Simulation summary

* Sr2Au (I4/mcm): SCAN average volume per atom 35.3 Å^3/atom
* Sb (I4/mmm): r2SCAN N(E) within ~0.2 eV of E_F 0.640 states/eV per atom, mean Fermi velocity ⟨v_F⟩ 14.46 10⁵ m/s